Computed values

| crystal | symmetry | case | theory | remark | result |
|---|---|---|---|---|---|
| Sn2Ge3STe4 | #8 | Bi at the Ge position (6-fold site), 1 out of 9 | DFT-HSE06 | - | ΔE_sub 0.44 eV |
| K3TcC4N4O2 | P-1 | - | DFT-HSE06 | - | calculated widest gap in the density of states around EF 3.896 eV; calculated ε(lowest unoccupied) − ε(highest occupied) 3.896 eV |
| Fe-Pd-Ni compound Fe2Pd2Ni5 | #12 | - | DFT-r2SCAN | - | polycrystalline longitudinal sound velocity 5.632 km/s; shear sound speed (polycrystalline) 2.880 km/s; Debye characteristic temperature from elastic data 420.5 K |
| AlBN2 | Pc | (010) surface, 5.6 Å film | HISS | - | ionization potential (IP) 6.12 eV |
| Ca3Ag2 | P4/mbm | (100) surface, 16.0 Å film | HSE12s+SOC | doubtful | average DOS within approximately ±0.2 eV of the Fermi level 0.600 states/eV per atom |
| Sc-Pd compound Sc3Pd7 | #12 | (100) slab, thickness t = 7.0 Å | DFT-HSE06 | doubtful: it includes the strain energy of another functional's geometry | surface energy σ 1.48 J m-2 |
| Ca-Pd-Au compound Ca5Pd4Au | #123 | - | DFT-PBEsol | - | wavenumber of the lowest-lying optical phonon at the Brillouin zone centre (negative if imaginary) 37.70 1/cm |
| UBi2O6 (uranium bismuth oxide) | #164 | (10-10) slab, thickness t = 10.0 Å | DFT-HSE06 | - | ionization potential (IP) 6.86 eV |
| Mg-Nb-Ga compound MgNbGa2 | #123 | neutral vacancy on the Nb sublattice, 32 atoms per supercell, pure elements as reference | DFT-r2SCAN | - | defect formation energy -0.37 eV |
| BaSr2RhO5 (barium strontium rhodium oxide) | #71 | (010) slab, thickness t = 8.9 Å | DFT-HSE06 | - | calculated bandgap energy 0.00 eV |
| Al4P2AsSb | #156 | (11-20) slab, thickness t = 4.0 Å | BEEF-vdW | doubtful: it includes the strain energy of another functional's geometry | surface energy σ 0.57 J m-2 |
| MgBe2P2 (magnesium beryllium phosphide) | #164 | (10-11) slab, thickness t = 14.0 Å | DFT-r2SCAN | - | surface energy σ 0.60 J m-2 |
| InZnVF6 (indium zinc vanadium fluoride) | #149 | - | PET-OMat-S (machine-learned potential) | - | K0 33 GPa |
| CsRbPdSe2 (cesium rubidium palladium selenide) | #44 | (010) slab, thickness t = 7.6 Å | PET-OMAD-S (machine-learned potential) | - | surface energy σ 0.35 J m-2 |
| MoIr3Al2 | P4/mmm | (110) surface, 12.2 Å film | DFT-r2SCAN | - | surface energy σ 2.66 J m-2 |
| Ir-Pt-Ni-Pd compound Ir6Pt4NiPd | #2 | - | DFT-HSE06 | - | average DOS within approximately ±0.4 eV of the Fermi level 0.847 states/eV per atom; energy of mixing ΔE_mix (reference states: Ir3Pt2Ni and Ir3Pt2Pd, both in space group C2/m) 1.929 meV per atom |
| Co-Pt-Ni compound CoPtNi2 | #119 | (100) slab, thickness t = 3.6 Å | PBEsol+SOC | - | net magnetic moment μ 0.96 Bohr magnetons per atom |
| Mg3Hf2TiPd6 | Cmmm | - | optB86b-vdW | - | average DOS within approximately ±0.4 eV of the Fermi level 0.751 states/eV per atom |
| Ta4Ir5 | I4/mmm | Cu substituting for Ir (next to 6 Ir and 6 Ta), 1 in 15 | DFT-r2SCAN | - | lattice parameter a 8.479 Å; unit-cell edge length c 3.933 Å; avg. dopant–NN distance (12 neighbors) 2.778 Å; relative change in mean atomic volume -0.371 % |
| M-type TaGdO4 | #15 | (010) slab, thickness t = 11.0 Å | HSE12 | - | electron affinity 2.54 eV |
| ZrKSe2F | #11 | (010) slab, thickness t = 5.7 Å | HISS | - | electron affinity 3.75 eV |
| RbNbCl6 (rubidium niobium chloride) | #166 | (11-20) slab, thickness t = 9.6 Å | r2SCAN+rVV10 | - | surface energy σ 0.12 J m-2 |
| CoAsS | Pca21 | (010) surface, 11.0 Å film | r2SCAN+rVV10 | - | surface energy σ 1.67 J m-2 |
| Al2Co6Rh6NbTa | #44 | - | SOGGA11 | doubtful: it includes the strain energy of another functional's geometry | energy of mixing ΔE_mix (reference states: TaRh3Co3Al and NbRh3Co3Al, both in space group Amm2) 0.054 meV per atom |
| Ga5InP3As3 | #25 | neutral As on the Ga site (next to 4 As), 24 atoms per supercell, pure elements as reference | DFT-HSE06 | doubtful: it includes the strain energy of another functional's geometry | defect formation energy 2.58 eV |
| Ta4NiAl | P4/mcc | Ga substituting for Al, 1 in 4 | PBEsol+DMFT | - | largest persistent d-electron local moment in the paramagnet 0.050 μ_B; largest equal-time local magnetic moment of any d shell 1.089 μ_B |
| La3AgAl3Ge2 (lanthanum silver aluminum germanide) | #189 | (10-10) slab, thickness t = 18.9 Å | DFT-HSE06 | - | average DOS within approximately ±0.2 eV of the Fermi level 0.351 states/eV per atom |
| ZrTi2VN4 | F222 | neutral Ti vacancy (site 2 of 2), 32-atom cell, from the pure elements | DFT-PBEsol | - | defect formation energy 3.20 eV |
| Bi2S2Se | #166 | 2D sheet, 2-layer | TASK | - | calculated bandgap energy 1.93 eV |
| Pd5Cu2Sb (palladium copper antimonide) | #139 | - | DFT-PBEsol | - | K0 183 GPa |
| Ti-Ta-Al compound Ti8Ta6Al | #148 | (10-11) slab, thickness t = 11.8 Å | EAM (force field) | - | surface energy σ 1.94 J m-2 |
| MgSc2HfO6 | R3 | neutral Sc vacancy (site 1 of 2), 40-atom cell | DFT-HSE06 | - | calculated widest gap in the density of states around EF 3.783 eV; calculated ε(lowest unoccupied) − ε(highest occupied) 2.133 eV; total spin moment ms of the cell 3 μ_B; largest atomic spin magnetic moment 0.639 μ_B |